Simulation summary

crystal	case	functional	remark	result
gaseous 1-ethylcyclopentadiene (EtCpH)	C atom (bonded to H and 2 C; C-C 1.35 to 1.46 Å; the higher in binding energy of 2 such), free gas-phase molecule	PBEsol ΔSCF on r²SCAN+rVV10 geometries	-	C 1s XPS binding energy on the vacuum scale with single-line experimental calibration 290.16 eV; carbon 1s core-electron binding energy shift (ΔCEBE) from C bonded to 4 H in gaseous CH<sub>4</sub> -0.68 eV
uncovered (0001) face of ruthenium	C atom (in C8H10ORu; bonded to O and Ru, and to 2 Ru of the surface) of reacted RuCpEt(CO)2 (split into C8H10ORu (on Ru) and CO (on Ru)), coverage = 0.99/nm2	RPBE ΔSCF on r²SCAN+rVV10 geometries	its lab check passed, but had no case like this; other products may be lower	carbon 1s electron binding energy below the Fermi level after calibration against a single experimental peak 285.52 eV
uncovered (111) face of rhodium	C atom (bonded to 3 H and N; one of 3 alike) of intact adsorbed NMe3, coverage = 1.01/nm2	PBEsol ΔSCF on r²SCAN+rVV10 geometries	its lab check passed, but had no case like this	carbon 1s electron binding energy below the Fermi level after calibration against a single experimental peak 285.34 eV
Si(100)-(2×1), with one OH and one H on each dimer, and every OH on the same side of the row	C atom (in C4H8O; bonded to H, O and C, and to Si of the surface) of reacted butanal (inserted into a surface Si-Si bond), coverage 0.85 per nm²	PBEsol ΔSCF on r²SCAN+rVV10 geometries	other products may be lower	binding energy E<sub>b</sub> of the carbon 1s level with respect to the vacuum level of the surface without adsorbates (calibrated to one measured line) 290.02 eV
bare CoSi2(111), ending in a Si-Co-Si trilayer	C atom (bonded to N and 3 C; C-N 1.49 Å, C-C 1.53 Å) of intact adsorbed SiH2(NHtBu)2, coverage 0.91 per nm²	RPBE ΔSCF on r²SCAN+rVV10 geometries	its lab check passed, but had no case like this; at best metastable, as a reacted form is lower; the hole is probably overscreened in this small cell	carbon 1s electron binding energy below the Fermi level after calibration against a single experimental peak 286.31 eV
bare Ir(111)	C atom (bonded to 2 O and C) of intact adsorbed EtCOOH, coverage 0.98 per nm²	RPBE ΔSCF on r²SCAN+rVV10 geometries	its lab check passed, but had no case like this	carbon 1s electron binding energy below the Fermi level after calibration against a single experimental peak 287.39 eV
dehydrated amorphous SiO<sub>2</sub> with strained, exposed Si sites and 1.4 free OH/nm²	C atom (in C4H10O3P; bonded to 2 H and 2 C; C-C 1.52 to 1.53 Å) of reacted BuPO3H2 (split into C4H10O3P (on Si) and H (on O)), coverage = 0.69/nm2	PBEsol ΔSCF on r²SCAN+rVV10 geometries	its lab check passed, but had no case like this; one small patch, and a learned potential made the glass; the surface is metastable, as it has a lower form; other products may be lower	binding energy E<sub>b</sub> of the carbon 1s level with respect to the vacuum level of the surface without adsorbates (calibrated to one measured line) 290.88 eV
uncovered (110) face of tungsten	C atom (bonded to H and 2 C, and to 2 W of the surface; C-C 1.49 to 1.50 Å, C-surface W 2.23 to 2.48 Å; one of 2 alike) of intact adsorbed RuCp2, coverage = 0.88/nm2	r²SCAN ΔSCF on r²SCAN+rVV10 geometries	its lab check passed, but had no case like this; partly dissociated, with a bond stretched by over 18%	carbon 1s electron binding energy below the Fermi level after calibration against a single experimental peak 284.26 eV
amorphous InGaZnO4 with 6.9 OH per nm²	C atom (in C10H14InO4; bonded to H and 2 C; one of 2 alike) of the adsorbed product of the step O-H* + In(acac)3 → O-In(acac)2* + Hacac, coverage 0.86 per nm²	HSE06 ΔSCF on r²SCAN+rVV10 geometries	its lab check passed, but had no case like this; one small patch, and a learned potential made the glass; the surface is metastable, as it has a lower form; the product may have lower forms	binding energy E<sub>b</sub> of the carbon 1s level with respect to the vacuum level of the surface without adsorbates (calibrated to one measured line) 288.87 eV
bare C54-TiSi2(001)	C atom (bonded to O, and to 2 Si and Ti of the surface) of intact adsorbed CO, coverage 0.64 per nm²	r²SCAN ΔSCF on r²SCAN+rVV10 geometries	its lab check passed, but had no case like this; the thin slab distorts; the surface is metastable, as it has a lower form	carbon 1s electron binding energy below the Fermi level after calibration against a single experimental peak 283.98 eV
hydroxylated monoclinic HfO2(-111), with 2.3 terminal OH and 2.3 bridging OH per nm²	C atom (bonded to 3 H, N and Hf) of intact adsorbed Hf(NEtMe)4, coverage 0.76 per nm²	HSE06 ΔSCF on r²SCAN+rVV10 geometries	its lab check passed, but had no case like this	binding energy E<sub>b</sub> of the carbon 1s level with respect to the vacuum level of the surface without adsorbates (calibrated to one measured line) 290.02 eV
(111) face of TiN with a full O adlayer, one-third H-capped, occupying the positions of the missing next N layer	C atom (in C7H18NSi, which has no bond to the surface; bonded to 3 H and Si; C-Si 1.85 Å; one of 2 alike) of reacted trimethyl(pyrrolidino)silane (turned into C7H18NSi (with H from the slab, with no bond to the surface)), coverage = 1.08/nm2	RPBE ΔSCF on r²SCAN+rVV10 geometries	its lab check passed, but had no case like this; an idealized termination; other products may be lower; the hole is probably overscreened in this small cell; a charge-transfer final state, so the main line may lie higher	carbon 1s electron binding energy below the Fermi level after calibration against a single experimental peak 285.69 eV